{"formula": "Li2GeSe3", "sg": "Cc", "xc": "PBEsol", "calculated density [g/cm³]": 3.810, "mean distance to the closest neighbouring atom [angstrom]": 2.398, "cell parameter a [angstrom]": 6.830, "b-axis lattice constant [angstrom]": 12.61, "lattice constant c [angstrom]": 6.722, "β (conventional cell) [deg]": 103.1}
{"formula": "Sr4BiSbBr2", "sg": "P2/m", "case": "1 + 1 superlattice", "xc": "mBEEF", "remark": "doubtful: it includes the strain energy of another functional's geometry", "ΔEf [eV atom⁻¹]": -1.60}
{"formula": "Hf2CdC", "sg": "Cmcm", "xc": "r²SCAN", "V/N [Å³ per atom]": 17.0}
{"formula": "AgAuIn4", "sg": "P-6m2", "case": "(3,3) superlattice", "xc": "r²SCAN+SOC", "V/N [Å³ per atom]": 22.8}
{"formula": "Fe2PtPdGe2", "sg": "P4mm", "xc": "PBEsol", "net spin moment [μB per atom]": 0.63}
{"formula": "WPtRhCo", "sg": "Ama2", "case": "(1,1) superlattice", "xc": "PBEsol", "density of states within about 0.4 eV of the Fermi energy [states/eV per atom]": 0.863, "spin polarisation in the vicinity of the Fermi level [%]": -6.51, "maximum spin magnetic moment on a single atom [μ_B]": 0.473}
{"formula": "MgZnO2", "sg": "P3m1", "case": "1 + 1 superlattice", "experiment": "Mg0.5Zn0.5O (alloy): band gap = 4.5 eV (film, metastable solid solution)", "xc": "r²SCAN+rVV10", "theoretical band-gap energy [eV]": 2.27}
{"formula": "Ti4CdAu", "sg": "Pmmn", "case": "(2,2) superlattice", "xc": "PBEsol", "remark": "doubtful: it relaxed to a cell whose proportions differ from the given one's by over 8%", "ΔEf [eV atom⁻¹]": -0.21}